DFT results

| crystal | symmetry | theory | calculated band gap [eV] |
|---|---|---|---|
| tetragonal Mn₂Pt₅Al | #123 | DFT-r2SCAN | 0.00 |
| cubic V₃Zn | #223 | OFR2 | 0.00 |
| trigonal Hg₂Sb₃ | #162 | DFT-HSE06 | 0.00 |
| cubic Cs₁₆Ag₈Sc₇SbBr₄₈ | #225 | HSEsol | 3.05 |
| triclinic Li₂Mn₃O₇ | #2 | DFT-HSE06 | 3.56 |
| triclinic Ca₇MgIr₁₆O₄₈ | #2 | DFT-HSE06 | 1.34 |
| In2SbP | I-42d | DFT-HSE06 | 0.70 |
| TaOs2 | I41/amd | DFT-PBEsol | 0.00 |